CuAl₂ (θ phase) (211) twin boundary with Mo on Al sites, A = 0.74 nm² per solute; r²SCAN (remark: not checked against measurements); segregation energy from a substitutional site in bulk CuAl2 (negative if bound) (most stable site) -0.88 eV